Crystal & Space group & Case & Method & Remark & Result \\
\hline
Ba$_3$ZrTi$_2$O$_9$ & Pmm2, orthorhombic & +2% biaxial strain in the (010) plane & rigid-ion Morse (force field) & doubtful & E$_{strained}$ − E$_{unstrained}$ 9.278 meV atom⁻¹; mean in-plane stress (negative in compression) 5.292 GPa \\
sodium bismuth tungstate & C2/m, monoclinic & - & r2SCAN meta-GGA & - & mean atomic volume 13 A^3/atom \\
Cu$_2$SnAs$_2$ & I$\bar{4}$2d, tetragonal & - & HSE06 hybrid DFT & - & DOS near E$_F$ (about ±0.2 eV) 0.044 states/eV per atom \\
Ba$_2$PdNiSb$_2$ & P$\bar{6}$m2, hexagonal & +2.4% biaxial strain in the (0001) plane & WC & - & net spin moment 0.1 μ_B/atom \\
V$_3$WCo$_2$Ge$_3$ & Amm2, orthorhombic & - & DFT (PBEsol) & - & E$_{form}$ -0.3 eV/atom \\
CdHgS2 & Pna21 & +1.5% biaxial strain in the (001) plane & HSE06 hybrid DFT & - & mean atomic volume 26 A^3/atom \\
Ca2Ag3Ga & R-3m & - & DFT-LDA & - & E$_{form}$ -0.4 eV/atom \\
Zr2BiAs & R-3m & - & HSE06 hybrid DFT & - & elastic constant C$_{13}$ 82.56 GPa; elastic constant C$_{33}$ 161.7 GPa; elastic constant C$_{44}$ 79.31 GPa; ν$_{VRH}$ 0.285; speed of sound (longitudinal, polycrystalline) 4.547 km s⁻¹; transverse acoustic velocity v$_T$ in polycrystalline form 2.494 km s⁻¹ \\